{"compound": "antipolar orthorhombic zirconia", "system": "(001) face, O-terminated, with Zr beneath, from the bulk band edges", "method": "HSE", "ionization potential [eV]": 8.42}
{"compound": "zinc-blende gallium arsenide", "space_group": "F-43m, no. 216", "system": "As–Zn complex (As_Ga–Zn_Ga)", "method": "HSE", "binding energy (positive if they attract) (As_Ga(+2) + Zn_Ga(-1) → As_Ga–Zn_Ga(+1)) [eV]": 0.58, "binding energy (positive if they attract) (As_Ga(+1) + Zn_Ga(-1) → As_Ga–Zn_Ga(0)) [eV]": 0.31, "binding energy (positive if they attract) (As_Ga(0) + Zn_Ga(-1) → As_Ga–Zn_Ga(-1)) [eV]": 0.05}
{"compound": "2H-molybdenum diselenide", "space_group": "P6_3/mmc, no. 194", "system": "vacancy on the Se sublattice", "method": "DD-RSH-CAM", "zero phonon line (hole capture at charge -1) [eV]": 0.76, "relaxation energy (hole capture at charge -1) [eV]": 0.08, "emission peak if radiative (hole capture at charge -1) [eV]": 0.68, "emission width at 300 K (hole capture at charge -1) [eV]": 0.15}
{"compound": "α-alumina", "system": "N–vacancy complex (N_O–V_Al)", "method": "HSE", "remark": "N_O–v_Al can rearrange into a lower defect", "transition level above valence band (0/-1) [eV]": 2.50, "transition level below conduction band (0/-1) [eV]": 5.60, "transition level above valence band (-1/-3) [eV]": 3.02, "transition level below conduction band (-1/-3) [eV]": 5.08}